Within LDA, Na2 Sb1 Sc1 Se4 [#10] is found to have a heat of formation of -1.1 eV/atom. Au1 Zn1 Zr2 [#139] was studied in LDA, where its heat of formation equals -0.4 eV/atom. BaAl2SiSe6 [P1] was studied in SOGGA11 (remark: doubtful: it includes the strain energy of another functional's geometry), where its heat of formation equals -0.9 eV/atom. Within r2SCAN, Ca1 Li4 Sb2 [#166] is found to have a heat of formation of -0.9 eV/atom. Within rSCAN, Ca2 Ga1 Sc3 Te8 [#6] (remark: doubtful: it includes the strain energy of another functional's geometry) is found to have a heat of formation of -1.2 eV/atom. Ag2 Ga1 In1 Te4 [#121] was studied in HSE06, where its heat of formation equals -0.4 eV/atom. Al5As4Sb [R3m] was studied in LDA, where its heat of formation equals -0.4 eV/atom. Sn2 Te6 Ti1 [#148] was studied in r²SCAN+rVV10, where its heat of formation equals -0.3 eV/atom. Within r2SCAN, Cr3 S1 Se5 V1 [#1] is found to have a heat of formation of -0.9 eV/atom. Be1 Hg1 S2 [#122] was studied in r2SCAN, where its heat of formation equals -0.7 eV/atom. Within MACE-MPA-0+D3(BJ) (machine-learned potential), In2LuAlS6 [R3] is found to have a heat of formation of -1.1 eV/atom. Within PET-OMat-S (machine-learned potential), Nb3VC2N2 [R-3m] is found to have a heat of formation of -0.7 eV/atom. MgSi5 [P-6m2] was studied in PBEsol+D3, where its heat of formation equals 0.3 eV/atom. Within PBEsol, Co2 Rh1 Sn1 [#123] is found to have a heat of formation of 0.0 eV/atom. strontium metavanadate (SrV₂O₆) [#12] was studied in r²SCAN+D3(BJ), where its heat of formation equals -2.8 eV/atom. Cu1 Ni2 W1 [#119] was studied in RPA@r²SCAN, where its heat of formation equals 0.2 eV/atom.